Within HSE12s, the (1 0 0) surface of orthorhombic dicopper oxide [Cmcm] (slab thickness = 11.0 Å) is found to have a calculated minimum vertical band gap of 2.483 eV. Experimentally, bulk Cu2O (cuprite, Pn-3m) has a band gap of 2.2 eV. Within r2SCAN, the (101) surface of Cd2GeSe4 [I-42m] (5.2 Å film) is found to have a calculated minimum vertical band gap of 2.604 eV. Within HSE06, the (1 0 0) surface of tetragonal Cs4TeHI [I4mm] (slab thickness = 14.1 Å) is found to have a calculated minimum vertical band gap of 1.655 eV. rhombohedral RbBrF2 [R-3m] was studied in HSE06, where its calculated minimum vertical band gap equals 4.698 eV. Within HSE06, tetragonal GaIn2PSb2 [I-4m2] is found to have a calculated minimum vertical band gap of 0.346 eV and a hole effective mass (harmonic mean over directions) of 0.071 m₀. Within HSE06, the (110) surface of ScCuSe2 [C2/m] (11.1 Å film) is found to have a calculated minimum vertical band gap of 2.187 eV. The (0 1 0) surface of monoclinic Mo2N3 [Cm] (slab thickness = 8.5 Å) was studied in HSE06, where its calculated minimum vertical band gap equals 0.801 eV. The (110) surface of In3P2Sb [Cmc21] (4.2 Å film) was studied in HISS+SOC, where its calculated minimum vertical band gap equals 2.757 eV. A sheet of HfSnSSe3 [Pm] (3 layers) was studied in r2SCAN+rVV10 (remark: doubtful: the gap is so narrow that the bands may be crossed or inverted), where its calculated minimum vertical band gap equals 0.909 eV. Within HSE06, the (001) surface of LuTaO4 [C2/m] (13.4 Å film) is found to have a calculated minimum vertical band gap of 5.659 eV. The (110) surface of antifluorite Mg2Ge [Fm-3m] (9.0 Å film) was studied in HISS, where its calculated minimum vertical band gap equals 0.959 eV. In experiments on bulk Mg2Ge (Fm-3m), the smallest direct gap is 1.64 eV. Within PBEsol, hexagonal molybdenum dinitride [P-6m2] is found to have a calculated minimum vertical band gap of 1.307 eV. Sr2Ag2ZrS5 [C2/m] was studied in r2SCAN, where its calculated minimum vertical band gap equals 0.910 eV. Within LDA, a sheet of Ga2S3 [Cmc21] (1 layer) is found to have a calculated minimum vertical band gap of 1.848 eV. As measured, bulk Ga2S3 (Cc) has a band gap of 3.2 eV. Within PBEsol, the (11-20) surface of trigonal CoRaO6At [P312] (slab thickness = 10.4 Å) (remark: doubtful: the gap is so narrow that the bands may be crossed or inverted) is found to have a calculated minimum vertical band gap of 0.044 eV. The (0 1 0) surface of monoclinic MoNaO3F [P21/m] (slab thickness = 3.7 Å) was studied in HSE06@PBE, where its calculated minimum vertical band gap equals 5.722 eV.